With DFT (LDA), we obtain for Mn at the Σ5 (310)[001] symmetric tilt grain boundary in fcc Ir (substituting for Ir, 4.28 solute atoms per nm²) (remark: the solute changed the boundary's structure) a magnetic moment of the Mn solute of 3.46 μB.